Simulation summary

With r²SCAN, we obtain for Na2LiTlI4 (Cmmm) (+1% biaxial strain in the (010) plane) an E$_{strain}$ of 0.770 meV per atom and a mean in-plane normal stress in the tension-positive convention of 0.346 GPa.

With vdW-DF2, we obtain for tetragonal InGaB$_{2}$N$_{4}$ (I-42m) (+1.6% biaxial strain parallel to (110)) an E$_{strain}$ of 6.748 meV per atom and a mean in-plane normal stress in the tension-positive convention of 6.863 GPa.

With PET-MAD-S 1.6 (machine-learned potential), we obtain for rhombohedral Y$_{2}$In$_{2}$S (R-3m) (-1% biaxial strain parallel to (0001)) an E$_{strain}$ of 1.365 meV per atom and a mean in-plane normal stress in the tension-positive convention of -0.873 GPa.

With optB86b-vdW, we obtain for half-Heusler TiPtGe (F-43m) (+1.5% biaxial strain in the (110) plane) an E$_{strain}$ of 6.162 meV per atom and a mean in-plane normal stress in the tension-positive convention of 3.644 GPa.